[r²SCAN on r²SCAN+rVV10 geometries] hydroxylated monoclinic ZrO2(-111) surface (4.5 bridging OH/nm²), surface Zr atom (bonded to 6 O, and to O of the adsorbate; 1.6 Å below the adsorbate-free surface's top heavy atom) beside intact adsorbed MeCHO, surface concentration Γ = 0.75 nm⁻² (remark: a bond of the surface opens): Bader charge of Zr (ground state) = 2.66 e, Bader charge of Zr (with the core hole, counting its charge) = 2.70 e